Computed values

sodium aluminate [No. 33] | r2SCAN meta-GGA | ρ_calc 2.77 g cm⁻³ | energy relative to the most stable decomposition products -107 meV atom⁻¹ | E_coh 5.40 eV atom⁻¹; vs experiment: density = 2.754 g/cm³ (orthorhombic)